{"formula": "Cd2SnO4 (010)", "sg": "C2/m", "case": "8.2 Å film", "xc": "HISS+SOC", "calculated bandgap [eV]": 3.0}